Computed values

According to r2SCAN+rVV10, C11H12Cl4CuN2 in C2/c, #15 has an electron density-of-states effective mass of 15 mₑ, an effective conduction band density of states (300 K) of 1.4e+21 cm^-3, an energy distance to the next-lowest conduction band with the same spin orientation of 0.00 eV, a spin splitting between the conduction band edges of 1.19 eV, a m_h* of 14 mₑ and a m_h* (DOS) of 6.9 mₑ.
At the r²SCAN level, TaNbNi2B2 in Amm2 shows a Bader volume averaged over Ta sites of 12.0 Å^3, a Bader volume averaged over Nb sites of 11.9 Å^3, a Bader volume averaged over Ni sites of 12.4 Å^3 and a Bader volume averaged over B sites of 8.7 Å^3.
At the r²SCAN level, La2CdPtO6 in P21/c, #14 shows a n(Pt 5d) per atom summed over filled states of 7.6, an occupied Pt 5d band center relative to the valence band maximum of -3.52 eV, a n(O 2p) per atom summed over filled states of 4.9 and an occupied O 2p band center relative to the valence band maximum of -2.88 eV.
At the r2SCAN+rVV10 level, CsRbPuBr6 in P-31c, #163 shows a d_NN(Pu–Br) of 2.76 Å, a d_NN(Rb–Br) of 3.44 Å and a d_NN(Cs–Br) of 3.55 Å.